crystal	case	functional	remark	result
amorphous In-Ga-Zn oxide (In:Ga:Zn = 1:3:2)	O atom (bonded to 1 In and 2 Ga; to 2 In and 2 Ga without the defect; 2.58 Å from the defect) at an O vacancy (charge +2; the missing O was bonded to 1 In, 2 Ga and 1 Zn; nearest metals In at 2.0 Å, Ga at 2.3 Å, Zn at 2.4 Å, Ga at 2.4 Å and In at 2.7 Å)	r2SCAN meta-GGA	such values missed their lab check; a learned potential made the glass; includes a lasting rearrangement of the glass	NQCC C_Q for ¹⁷O -3.60 MHz; quadrupolar asymmetry parameter ηQ 0.85
amorphous In-Ga-Zn oxide (In:Ga:Zn = 1:4:1)	O atom (bonded to 3 Ga; to 3 Ga and 1 Zn without the defect; 3.55 Å from the defect) at an O vacancy holding one H (charge +1; as H on metal; the missing O was bonded to 1 In, 1 Ga and 2 Zn; nearest metals Zn at 1.9 Å, Zn at 1.9 Å, In at 2.2 Å, Ga at 2.5 Å and Ga at 3.6 Å)	HSE06 on r²SCAN geometries	such values missed their lab check; a learned potential made the glass	NQCC C_Q for ¹⁷O 5.30 MHz
melt-quenched amorphous InGaZnO4 (quench rate 270 K/ps)	O atom (bonded to 1 In, 1 Ga and 2 Zn; 3.86 Å from the defect) at an O vacancy with one H 2.3 Å away (charge -1; as H on metal; the missing O was bonded to 2 In and 2 Zn; the metals nearest to the vacant site are Zn at 1.6 Å, In at 1.8 Å, Zn at 1.9 Å, In at 2.3 Å and Ga at 3.4 Å)	LAK on r²SCAN geometries	such values missed their lab check; a learned potential made the glass; it may ionize in a larger cell; metals trap two of the electrons, and in HSE06 such forms are almost never as stable as charge +1	NQCC C_Q for ¹⁷O -1.37 MHz
amorphous Ga-Zn oxide (Ga:Zn = 5:1)	O atom (bonded to 2 Ga and 1 Zn at 1.82 to 2.20 Å), defect-free, quenched sample 4	r2SCAN meta-GGA	such values missed their lab check; a learned potential made the glass	NQCC C_Q for ¹⁷O 4.18 MHz; quadrupolar asymmetry parameter ηQ 0.71
amorphous In-Ga-Zn oxide (In:Ga:Zn = 1:1:2)	O atom (bonded to 2 In and 1 Zn; to 2 In and 2 Zn without the defect; 3.93 Å from the defect) at interstitial H (charge -1; as a hydroxyl; nearest metals Zn at 2.4 Å, Zn at 2.4 Å, Zn at 2.5 Å, Zn at 2.8 Å and In at 2.9 Å)	HSE06 on r²SCAN geometries	such values missed their lab check; a learned potential made the glass; it may ionize in a larger cell; metals trap two of the electrons, and in HSE06 such forms are almost never as stable as charge +1; includes a lasting rearrangement of the glass	NQCC C_Q for ¹⁷O 3.50 MHz
amorphous 2:3:1 indium-gallium-zinc oxide	O atom (bonded to 2 In and 1 Ga at 1.91 to 2.05 Å), quenched sample no. 4, free of defects	r2SCAN meta-GGA	such values missed their lab check; a learned potential made the glass	NQCC C_Q for ¹⁷O 5.57 MHz; quadrupolar asymmetry parameter ηQ 0.16
amorphous 1:2:1 indium-gallium-zinc oxide	O atom (bonded to 1 In and 2 Ga; 3.48 Å from the defect) at interstitial H (charge -1; as a hydroxyl; nearest metals Ga at 2.5 Å, Ga at 2.5 Å, Ga at 2.8 Å, In at 2.8 Å and In at 3.0 Å)	HSE06 on r²SCAN geometries	such values missed their lab check; a learned potential made the glass; it may ionize in a larger cell; metals trap two of the electrons, and in HSE06 such forms are almost never as stable as charge +1; includes a lasting rearrangement of the glass	NQCC C_Q for ¹⁷O 6.19 MHz
amorphous ternary oxide containing gallium and zinc in a mole ratio of 1 to 2	O atom (bonded to 4 Zn; to 3 Zn without the defect; 3.29 Å from the defect) at an O vacancy with one H 3.9 Å away (charge -1; as H on metal; the missing O was bonded to 4 Zn; the metals nearest to the vacant site are Zn at 1.6 Å, Zn at 1.8 Å, Zn at 1.9 Å, Zn at 2.1 Å and Zn at 2.9 Å)	HSE06 on r²SCAN geometries	such values missed their lab check; a learned potential made the glass; it may ionize in a larger cell; metals trap two of the electrons, and in HSE06 such forms are almost never as stable as charge +1	NQCC C_Q for ¹⁷O -2.70 MHz